Compound	Functional	Shortest bond from adsorbate C to surface W [Å]	Shortest bond from adsorbate N to surface W [Å]	C-H bond length within the adsorbate [Å]	C-N bond length within the adsorbate [Å]
CH2N adsorbed on W(110)	rev-vdW-DF2	2.25	2.06	1.10	1.40